Simulation summary

Within r2SCAN+U, tetragonal Ce₄UO₁₀ (I4/m) is found to have a volume of 13.5 Å³ per atom.
Within r²SCAN, NbO2 (P-1) is found to have an elastic constant (C24) of -2.1 GPa, an elastic constant (C25) of 6.7 GPa, an elastic constant (C26) of -36.4 GPa, an elastic constant (C34) of -8.7 GPa, an elastic constant (C35) of 6.5 GPa and an elastic constant (C36) of -31.1 GPa.
Within r²SCAN, orthorhombic Pd₂Au₂In₃ (Cmmm) is found to have a plasma frequency of 6.82 eV, a rms Fermi velocity of 10.2 ×10⁵ m/s, a resistivity times mean free path of 11.3 ×10⁻¹⁶ Ω m², a lowest plasma frequency of 6.10 eV, a highest plasma frequency of 7.45 eV and a resistivity times mean free path along best axis of 9.89 ×10⁻¹⁶ Ω m².
Within HSE06, tetragonal CaSnSi₄O₁₀ (P4/ncc) is found to have a theoretical least direct gap of 4.68 eV, a theoretical band gap with spin-orbit coupling of 4.65 eV and a theoretical least direct gap with spin-orbit coupling of 4.67 eV.
cubic ScCoNiSn (F-43m) was studied in r²SCAN, where its mean Bader basin volume (Sc) equals 10.2 Å³, its mean Bader basin volume (Co) equals 15.1 Å³, its mean Bader basin volume (Ni) equals 15.5 Å³ and its mean Bader basin volume (Sn) equals 20.0 Å³.
monoclinic LaY₅P₆ (C2/m) was studied in r²SCAN, where its electrons per atom (filled shells, La 5d) equals 2.0, its electrons per atom (filled shells, La 4f) equals 0.2, its band centre from the Fermi level (filled shells, La 4f) equals -1.53 eV, its electrons per atom (filled shells, Y 4d) equals 1.9, its electrons per atom (filled shells, P 3p) equals 4.0 and its band centre from the Fermi level (filled shells, P 3p) equals -2.05 eV.
ScTiCuZn (F-43m) was studied in r²SCAN, where its reflectance (450 nm) equals 37 %, its reflectance (550 nm) equals 37 %, its reflectance (633 nm) equals 51 % and its reflectance (650 nm) equals 53 %.
tetragonal Y₂RuCu (P4/mmm) was studied in r²SCAN, where its field gradient Vzz (Y) equals 0.29 ×10²¹ V/m², its field gradient's asymmetry (Y) equals 0.00, its field gradient Vzz (Ru) equals 4.42 ×10²¹ V/m², its field gradient's asymmetry (Ru) equals 0.00, its quadrupole coupling size (Ru) equals 49.1 MHz and its highest NQR line (Ru) equals 14.7 MHz.